Computed values

crystal & symmetry & case & theory & remark & formation energy [eV] \\
\hline
Hg$_4$Cd$_2$Se$_3$Te$_3$ & Cm, no. 8 & neutral vacant Hg site (next to 1 Se and 3 Te), 36-atom cell, from the pure elements & r2SCAN+D3(BJ) & doubtful: it includes the strain energy of another functional's geometry & 1.92 \\
ordered Zr$_{0.25}$Ti$_{0.75}$Pd$_3$ & P4/mmm, no. 123 & neutral vacant Pd site (site 2 of 5), 32-atom cell, from the pure elements & MACE-MPA-0 (machine-learned potential) & - & 2.21 \\
AgPd$_{14}$Sc & P4/mmm, no. 123 & neutral interstitial O, 32-atom cell, from the pure elements & r2SCAN+D3(BJ) & - & -0.01 \\
NbTaTi$_2$C$_4$ & Pmmm, no. 47 & neutral vacant C site (next to 2 Ta and 4 Ti), 32-atom cell, from the pure elements & r2SCAN+SOC & doubtful: it includes the strain energy of another functional's geometry & 0.96 \\
Y$_2$Mg$_3$Si$_3$N$_8$ & Pm, no. 6 & neutral native Y interstitial, 32-atom cell, from the pure elements & SevenNet-l3i5+D3(BJ) (machine-learned potential) & - & 2.35 \\
ordered Ta$_{0.6}$Nb$_{0.4}$N & P$\bar{6}$m2, no. 187 & neutral native N interstitial, 40-atom cell, from the pure elements & mBEEF & doubtful: it includes the strain energy of another functional's geometry & 4.24 \\
Ti2TaRu6Al3 & P-3m1 & neutral Ti-on-Al antisite (site 1 of 2), 36-atom cell, from the pure elements & hybrid DFT (HSE06) & doubtful: it includes the strain energy of another functional's geometry & -0.51 \\
CdBeSe$_2$ & P$\bar{4}$m2, no. 115 & neutral vacant Be site, 32-atom cell, from the pure elements & MACE-MPA-0 (machine-learned potential) & - & 1.59 \\
ordered Sc$_7$Hf$_{0.5}$Ti$_{0.5}$ & Amm2, no. 38 & neutral vacant Sc site (site 7 of 7), 32-atom cell, from the pure elements & DFT (r2SCAN) & - & 2.34 \\
WMnCa$_2$N$_4$ & Pmn2$_1$, no. 31 & neutral antisite Mn on the Ca sublattice, 32-atom cell, from the pure elements & DFT (r2SCAN) & - & 1.99 \\
Bi$_5$ZnSr$_8$ & I$\bar{4}$, no. 82 & neutral antisite Zn on the Bi sublattice (site 1 of 2), 28-atom cell, from the pure elements & PET-OMAD-S (machine-learned potential) & - & 2.53 \\
In$_2$Zn$_2$Au$_4$Ca$_3$ & P$\bar{3}$m1, no. 164 & neutral antisite In on the Zn sublattice, 33-atom cell, from the pure elements & r2SCAN+SOC & doubtful: it includes the strain energy of another functional's geometry & -0.32 \\
TiGeO4 & Pmc21 & neutral Ti vacancy, 24-atom cell, from the pure elements & DFT-LDA & doubtful: it includes the strain energy of another functional's geometry & 13.70 \\
IrPtBaGe$_2$ & I$\bar{4}$m2, no. 119 & neutral vacant Ba site, 25-atom cell, from the pure elements & r2SCAN+SOC & doubtful: it includes the strain energy of another functional's geometry & 2.63 \\
Al$_3$PtY$_3$Ge$_2$ & P$\bar{6}$2m, no. 189 & neutral antisite Ge on the Al sublattice, 27-atom cell, from the pure elements & hybrid DFT (HSE06) & doubtful: it includes the strain energy of another functional's geometry & 0.79 \\
Hg$_2$Cd$_4$Se$_5$Te & Cm, no. 8 & neutral antisite Te on the Se sublattice (site 5 of 5), 36-atom cell, from the pure elements & r2SCAN-L & doubtful: it includes the strain energy of another functional's geometry & 0.41 \\
WNb$_2$HfN$_2$ & P4mm, no. 99 & neutral antisite W on the Hf sublattice, 24-atom cell, from the pure elements & DFT (PBEsol) & - & 2.04 \\
Ag$_2$Pd$_9$Fe & P4/mmm, no. 123 & neutral vacant Ag site, 24-atom cell, from the pure elements & DFT (r2SCAN) & doubtful: it includes the strain energy of another functional's geometry & 1.25 \\
UPS & P4/nmm & neutral O interstitial, 24-atom cell, from the pure elements & MACE-MPA-0 (machine-learned potential) & - & -1.93 \\
RuNiLaGe$_2$ & I$\bar{4}$m2, no. 119 & neutral antisite La on the Ru sublattice, 25-atom cell, from the pure elements & DFT (PBEsol) & - & 1.93 \\
ordered Ge$_{0.125}$Si$_{0.875}$ & Pmn2$_1$, no. 31 & neutral vacant Ge site, 32-atom cell, Si-rich & DFT (PBEsol) & - & 2.96 \\
In3Ga5P2Sb6 & Pmm2 & neutral Ga-on-Sb antisite (site 3 of 6), 32-atom cell, from the pure elements & OFR2 & doubtful: it includes the strain energy of another functional's geometry & 1.07 \\
Sc3Zr & C2/m & neutral Zr vacancy, 32-atom cell, Sc-rich & DFT (r2SCAN) & - & 1.79 \\
CaRhGe2 & C2/m & neutral Ge vacancy (site 3 of 3), 32-atom cell, from the pure elements & DFT (r2SCAN) & - & 1.58 \\
ordered Ta$_{0.5}$Nb$_{0.5}$P & Pc, no. 7 & neutral native P interstitial, 32-atom cell, from the pure elements & hybrid DFT (HSE06) & doubtful: it includes the strain energy of another functional's geometry & 4.13 \\
Y5Rh2Pd & Fmmm & neutral Y-on-Rh antisite, 32-atom cell, from the pure elements & DFT (PBEsol) & doubtful: it relaxed to a cell whose proportions differ from the given one's by over 8% & 3.89 \\
Mo$_3$Zr$_2$Si$_4$ & P2$_1$/c, no. 14 & neutral vacant Si site (next to 5 Mo, 1 Si and 3 Zr), 36-atom cell, from the pure elements & DFT (r2SCAN) & - & 2.45 \\
Sn$_2$Hf$_2$S$_7$Se & Pm, no. 6 & neutral antisite Se on the Sn sublattice (next to 6 S), 24-atom cell, from the pure elements & r2SCAN+D3(BJ) & - & 2.38 \\
BaFeS2O8 & P-3 & neutral O vacancy (3-fold site), 36-atom cell, from the pure elements & vdW-DF-cx & doubtful: it includes the strain energy of another functional's geometry & 2.71 \\
CsH6AsC2Se2 & C2/c & neutral As vacancy, 48-atom cell, from the pure elements & DFT-LDA & doubtful: it includes the strain energy of another functional's geometry & 1.78 \\
Au$_3$Pd & Pmm2, no. 25 & neutral interstitial H, 32-atom cell, Pd-rich & hybrid DFT (HSE06) & doubtful: it includes the strain energy of another functional's geometry & 0.09 \\
Zn$_2$CdS$_3$ & R3m, no. 160 & neutral native S interstitial, 24-atom cell, from the pure elements & DFT (r2SCAN) & - & 1.86 \\